| compound | space group | method | remark | ω$_{max}$(Γ) [cm-1] |
|---|---|---|---|---|
| LaNiBN | P4/nmm | r2SCAN meta-GGA | without LO-TO splitting | 985 |
| BaSrLaBiO6 | Pc | r2SCAN meta-GGA | without LO-TO splitting | 596 |